Within HSE06, the (10-10) surface of hexagonal Au1 Pt1 (P6₃/mmc, No. 194) (film thickness 12.1 Å) (remark: doubtful: it includes the strain energy of another functional's geometry) is found to have a surface energy of 1.1 J/m2.
Within r2SCAN, the (001) surface of scheelite-type cesium pertechnetate (I4₁/a, No. 88) (film thickness 13.9 Å) is found to have a surface energy of 0.1 J/m2.
The (110) surface of monoclinic potassium hexafluorozirconate (K₂ZrF₆) (C2/c, No. 15) (film thickness 11.3 Å) was studied in TM (remark: doubtful: it includes the strain energy of another functional's geometry), where its surface energy equals 0.4 J/m2.
The (100) surface of tetragonal La1 Rh2 Si2 (I4/mmm, No. 139) (film thickness 6.1 Å) was studied in r2SCAN, where its surface energy equals 1.8 J/m2.
The (010) surface of orthorhombic Mo1 Ti1 (Pmmn, No. 59) (film thickness 4.4 Å) was studied in PBEsol, where its surface energy equals 2.5 J/m2.
Within MACE-MPA-0 (machine-learned potential), the (100) surface of orthorhombic Mo1 Pd2 (Cmcm, No. 63) (film thickness 4.1 Å) is found to have a surface energy of 1.8 J/m2.
The (100) surface of tetragonal Ba1 Ca4 Sr8 (I4/m, No. 87) (film thickness 22.1 Å) was studied in SevenNet-l3i5 (machine-learned potential), where its surface energy equals 0.2 J/m2.
Within PBEsol, the (110) surface of CaLaZn (I4mm) (7.6 Å film) is found to have a surface energy of 0.8 J/m2.
Within PBEsol, the (010) surface of monoclinic Ga4 Ir2 Sr3 (C2/m, No. 12) (film thickness 6.7 Å) is found to have a surface energy of 1.0 J/m2.
Within PET-OMat-S (machine-learned potential), the (010) surface of YHfNi2Al4 (Amm2) (4.1 Å film) is found to have a surface energy of 1.6 J/m2.
Within PBEsol, the (101) surface of tetragonal Ga1 Pt3 (I4/mcm, No. 140) (film thickness 4.5 Å) is found to have a surface energy of 1.8 J/m2.
The (10-11) surface of Gadox (gadolinium oxysulfide) (film thickness 11.8 Å) was studied in MACE-MPA-0 (machine-learned potential), where its surface energy equals 1.5 J/m2.
Within PBEsol+D3(BJ), the (001) surface of orthorhombic ordered Rb₀.₅Li₀.₅Br (Immm, No. 71) (film thickness 7.7 Å) (remark: doubtful: it includes the strain energy of another functional's geometry) is found to have a surface energy of 0.3 J/m2.
The (100) surface of tetragonal Mo1 Pd3 (I4/mmm, No. 139) (film thickness 7.7 Å) was studied in r²SCAN+rVV10 (remark: doubtful: it includes the strain energy of another functional's geometry), where its surface energy equals 2.5 J/m2.
Within HSE06, the (10-10) surface of hexagonal Ga3 Ru1 Zr2 (P6₃/mmc, No. 194) (film thickness 9.0 Å) (remark: doubtful: it includes the strain energy of another functional's geometry) is found to have a surface energy of 1.6 J/m2.
Within r2SCAN, the (100) surface of tetragonal Ag1 La1 O1 (P4/nmm, No. 129) (film thickness 10.0 Å) is found to have a surface energy of 0.7 J/m2.